Computed values

Within r²SCAN+U, Cd3Fe9O16 in Pm is found to have a shear modulus of 52 GPa and a Young's modulus of 141 GPa. WMnCu₂Te₅ in P4̄2₁m, #113 was studied in r²SCAN+rVV10, where its shear modulus equals 17 GPa and its Young's modulus equals 41 GPa. Within DFT-r2SCAN, Cr₈Zn₂CuGdS₁₆ in R3m, #160 is found to have a shear modulus of 32 GPa and a Young's modulus of 86 GPa. MgGeO3 in Cc was studied in DFT-r2SCAN, where its shear modulus equals 45 GPa and its Young's modulus equals 113 GPa. RuMnTiZr₃O in F4̄3m, #216 was studied in DFT-r2SCAN, where its shear modulus equals 79 GPa and its Young's modulus equals 202 GPa. CdLi₂Ge in P6₃/mmc, #194 was studied in r²SCAN+D4, where its shear modulus equals 29 GPa and its Young's modulus equals 71 GPa. Pd₈CoCa₆Si₃ in C2/m, #12 was studied in DFT-PBEsol, where its shear modulus equals 45 GPa and its Young's modulus equals 118 GPa. Within r²SCAN+rVV10, PS₃ in C2, #5 is found to have a shear modulus of 11 GPa and a Young's modulus of 26 GPa. GaCr2TiN2 in P63/mmc was studied in DFT-r2SCAN, where its shear modulus equals 124 GPa and its Young's modulus equals 304 GPa. Within DFT-PBEsol, Ti3Mn3C in Fd-3m is found to have a shear modulus of 102 GPa and a Young's modulus of 265 GPa. Within DFT-r2SCAN, Fe₁₀YGe₂ in I4/mmm, #139 is found to have a shear modulus of 38 GPa and a Young's modulus of 104 GPa. γ-GaSe in R3m, #160 was studied in r²SCAN+rVV10, where its shear modulus equals 20 GPa and its Young's modulus equals 50 GPa. Within DFT-r2SCAN, ZnSiN₂ in P4₁2₁2, #92 is found to have a shear modulus of 108 GPa and a Young's modulus of 277 GPa. Y2CoNi9 in Pmma was studied in DFT-r2SCAN, where its shear modulus equals 74 GPa and its Young's modulus equals 192 GPa. Fe₂CuTlSe₂S₂ in P2, #3 was studied in DFT-r2SCAN, where its shear modulus equals 10 GPa and its Young's modulus equals 27 GPa. Within r²SCAN+rVV10, AuCsBr₃ in C2/m, #12 is found to have a shear modulus of 5 GPa and a Young's modulus of 12 GPa.